Computed values

K3LaTe2O9 [P63/mmc, No. 194]; r2SCAN with the gap of HSE06, with independent particles; film k at 365 nm 0.00; index of refraction of the film at 365 nm 1.82
Bi3AsS3 [P21/m]; HSE (remark: without spin-orbit coupling); computed VBM–CBM gap 0.69 eV